Simulation summary

compound  space group  case  theory  remark  E_int of the pair (< 0 for attraction) [eV]
Ag2In9Pb  P1  middle pair  r2SCAN  doubtful: the k-mesh, or the interpolation on it, may be too coarse  -0.110